compound & symmetry & functional & shear modulus [GPa] & Young's modulus [GPa] & experiment \\
\hline
HfZr3SnB2N2 & P63mc & PBEsol & 135 & 331 & - \\
Mg6SbAsN2 & P4/mmm & r²SCAN+rVV10 & 75 & 176 & - \\
Sc2Rh3Al9 & C2/c & r2SCAN & 83 & 207 & - \\
BaTm2Se4 & Pnma & r²SCAN+rVV10 & 33 & 84 & - \\
Sc15Ru8IrPt7Si & Cm & PBEsol & 69 & 183 & - \\
Ni5Pt4 & C2/m & r2SCAN & 90 & 237 & - \\
CuInSi4P4 & P1 & r2SCAN & 58 & 144 & - \\
gamma-ZrNiH3 & - & r2SCAN & 74 & 192 & - \\
Ba2CeN2 & R-3m & r²SCAN+U & 11 & 29 & - \\
NaMg2AlTe4 & I-42m & r²SCAN+rVV10 & 10 & 27 & - \\
Ga2S3 (gallium(III) sulfide) & I-4 & r²SCAN+rVV10 & 26 & 64 & - \\
NaAgMgGeO4 & Pc & r2SCAN & 31 & 82 & - \\
Heusler Ni2TaAl & - & r2SCAN & 67 & 181 & - \\
Hf5Sn7O24 & P1 & r²SCAN+rVV10 & 87 & 228 & - \\
CuAu6Ga2 & P-62m & r2SCAN & 23 & 65 & - \\
La2Y5Hf6N15 & Cm & r2SCAN & 105 & 266 & - \\
kotulskite (palladium monotelluride) & - & PBEsol & 24 & 67 & - \\
Co3CuGe4 & Pm & r2SCAN & 77 & 197 & - \\
CaHf2N3 & Fddd & r2SCAN & 166 & 395 & - \\
DyRh2B2 & I4/mmm & r2SCAN & 100 & 239 & - \\
Cd2BeSe3 & Cmc21 & r²SCAN+rVV10 & 23 & 61 & - \\
Mg3Se2S & P63/mmc & r2SCAN & 40 & 101 & - \\
BaW4N6 & Pmm2 & r2SCAN & 81 & 216 & - \\
Sr3Ir8Ge7Si & Amm2 & r2SCAN & 58 & 148 & - \\
Li3Pd2 & I4/mmm & r²SCAN+D4 & 25 & 65 & - \\
Zr5Sb4 & P63/mcm & r2SCAN & 51 & 134 & - \\
RbLa2Te3 & P-3m1 & r2SCAN & 18 & 46 & - \\
Ca3LaAs3 & R3c & r²SCAN+rVV10 & 32 & 80 & - \\
NiNb2O6 & Pbcn & r²SCAN+U+rVV10 & 78 & 202 & - \\
AuZn4 & I4/m & r²SCAN+rVV10 & 26 & 72 & - \\
Dion–Jacobson CsBa2Nb3O10 & - & r2SCAN & 51 & 129 & - \\
CaMg(CO3)2 (calcium magnesium carbonate) & P-4n2 & r2SCAN & 25 & 67 & CaMg(CO3)2 (dolomite, R-3): shear modulus 45 GPa (isotropic polycrystalline average), Young's modulus 116.6 GPa \\